DFT results

At the rev-vdW-DF2 level, Ti(CH3CH(CH3)O)3(NH) adsorbed on N/Ti-terminated TiN(100) shows a minimum bond length from adsorbed-species titanium to surface nitrogen of 1.91 angstrom, a minimum Ti-Ti bond length between adsorbate and surface of 2.81 angstrom, a minimum bond length from adsorbed-species oxygen to surface titanium of 2.05 angstrom, a minimum bond length from adsorbed-species nitrogen to surface titanium of 2.00 angstrom, an internal C-C bond length of the adsorbate of 1.53 angstrom and a length of the longest Ti-O bond within the adsorbed species of 2.07 angstrom.
At the r2SCAN+rVV10 level, TiBr4/β-Si3N4(0001) with 6.0 NH2 and 6.0 NH per nm² (intact molecule, surface coverage 0.67 nm^-2) shows a min. d(Ti–N), adsorbate Ti to surface N of 2.10 angstrom, a shortest H···Br hydrogen-bond distance (surface N-H donor) of 2.56 angstrom and a largest Br-Ti bond length change, adsorbed minus free molecule of 0.154 angstrom.